{"compound": "Ta2C(0001)/B6As(01-12)", "method": "r²SCAN+rVV10", "remark": "this method failed a lab check: work of separation", "ideal work of separation [J m⁻²]": 4.59}
{"compound": "NiSi/GaAs(110) interface", "method": "r²SCAN with HSE06 band edges", "remark": "this method failed a lab check: a barrier's change between two contacts on one III–V crystal; this method failed a lab check: a barrier's change between two nitrides or other such compounds on Si or Ge", "n-type Schottky barrier [eV]": 0.596, "p-type Schottky barrier [eV]": 0.629}
{"compound": "F-43m InP(110) on Fm-3m ZrO2(110)", "method": "r²SCAN+rVV10 with HSE06 band edges", "ΔEv (film relative to the substrate) [eV]": 2.68, "ΔEc (film relative to the substrate) [eV]": -0.928}
{"compound": "P63/mmc CuAlO2(10-10) on I41/amd ScVO4(101)", "method": "r²SCAN+rVV10 with HSE06 band edges", "ΔEv (film relative to the substrate) [eV]": 2.46, "ΔEc (film relative to the substrate) [eV]": 1.83}
{"compound": "AlGaN (Al content 93.75%)/AlGaN (Al content 62.5%) heterojunction on GaN(0001)", "method": "HSE06 + SOC", "remark": "this method failed a lab check: barrier for holes", "ΔEv (first layer relative to the second layer) [eV]": -0.141}
{"compound": "MgSe/MgS heterojunction on MgS0.5Se0.5(001)", "method": "HSE06 + SOC", "ΔEc (second layer relative to the first layer) [eV]": 0.129, "ΔEv (first layer relative to the second layer) [eV]": 0.691, "calculated energy gap of the first layer [eV]": 3.54, "calculated energy gap of the second layer [eV]": 4.36}
{"compound": "β-(Al0.125Ga0.875)2O3/β-Ga2O3 heterojunction on β-Al0.5In0.25Ga1.25O3(001)", "method": "a dielectric-dependent hybrid + SOC", "remark": "this method failed a lab check: barrier for holes", "ΔEv (first layer relative to the second layer) [eV]": 0.00303}
{"compound": "ZrIr3(110)/LaScO3(100)", "method": "r²SCAN+rVV10", "remark": "this method failed a lab check: work of separation", "ideal work of separation [J m⁻²]": 2.14}
{"compound": "GaNi4Ge(130)", "space_group": "Pmc21, #26", "system": "spin polarisation off", "method": "r²SCAN+rVV10", "vacuum work function [eV]": 4.98}
{"compound": "Pnnm InS(101) on R-3m LiRhO2(0001)", "method": "r²SCAN+rVV10", "ideal work of separation [J m⁻²]": 0.972, "shortest film–substrate distance [Å]": 2.21, "interface dipole potential step ΔV [eV]": 2.60}
{"compound": "Fm-3m Al(100) on Fd-3m SrPd2(100), fit 2", "method": "r²SCAN+rVV10", "ideal work of separation [J m⁻²]": 3.24, "shortest film–substrate distance [Å]": 2.52, "contact potential difference [eV]": 0.456}
{"compound": "F-43m DyNiSb(100) on Pm-3m BaSnO3(100)", "method": "r²SCAN+rVV10", "ideal work of separation [J m⁻²]": 1.93, "shortest film–substrate distance [Å]": 1.89, "interface dipole potential step ΔV [eV]": 0.509}
{"compound": "TlAgTe(100)/As2Te3(100)", "method": "r²SCAN+rVV10", "ideal work of separation [J m⁻²]": 0.404, "shortest film–substrate distance [Å]": 2.98, "interface dipole potential step ΔV [eV]": -0.462}
{"compound": "TiN(100)/Y2Si2O7(010)", "method": "r²SCAN+rVV10", "shortest film–substrate distance [Å]": 2.26, "interface dipole potential step ΔV [eV]": 0.758}
{"compound": "Fd-3m C(111) on F-43m BAs(111)B", "method": "r²SCAN+rVV10 with HSE06 band edges", "ΔEv (film relative to the substrate) [eV]": -1.22, "ΔEc (film relative to the substrate) [eV]": 2.33}
{"compound": "Cm AlGa3N4(010) [wurtzite (11-20)] on P63mc ZnO(11-20)", "method": "r²SCAN+rVV10 with HSE06 band edges", "ΔEv (film relative to the substrate) [eV]": 0.584, "ΔEc (film relative to the substrate) [eV]": 1.79}
{"compound": "SnTa8", "space_group": "R-3, #148", "method": "r2SCAN", "magnetic moment [Bohr magnetons per atom]": 0.00}
{"compound": "SrV2O6(100)/AlNbO4(001)", "method": "r²SCAN+rVV10", "ideal work of separation [J m⁻²]": 0.295, "shortest film–substrate distance [Å]": 1.99, "interface dipole potential step ΔV [eV]": -0.659}
{"compound": "SiGe (Ge content 59.375%)/Si heterojunction on Si(001)", "method": "HSE06 + SOC", "ΔEc (second layer relative to the first layer) [eV]": -0.210, "ΔEv (first layer relative to the second layer) [eV]": 0.619, "calculated energy gap of the first layer [eV]": 0.713, "calculated energy gap of the second layer [eV]": 1.12}
{"compound": "Zn2V(107)", "space_group": "I4/mmm, #139", "method": "r2SCAN", "surface formation energy [J m⁻²]": 1.69}
{"compound": "P42/mnm IrO2(101) on I4/mmm Sr2ZnN2(110)", "method": "r²SCAN+rVV10", "remark": "this method failed a lab check: work of separation", "ideal work of separation [J m⁻²]": 2.05}
{"compound": "TaS2(0001)/SmSF(001) interface", "method": "r²SCAN+rVV10 with HSE06 band edges", "remark": "this method failed a lab check: a barrier's change between two metals on one substrate; 4f levels left out", "n-type Schottky barrier [eV]": 0.910, "p-type Schottky barrier [eV]": 1.13}
{"compound": "HfO2(001) (Pbca)/Cs2ZrCl6(100) heterointerface, fit 2", "method": "r²SCAN+rVV10 with HSE06 band edges", "ΔEv (film relative to the substrate) [eV]": -2.11, "ΔEc (film relative to the substrate) [eV]": -1.03}
{"compound": "AlN(10-10)/Cu3AsS4(110) heterointerface", "method": "r²SCAN+rVV10 with HSE06 band edges", "ΔEv (film relative to the substrate) [eV]": -1.65, "ΔEc (film relative to the substrate) [eV]": 3.02}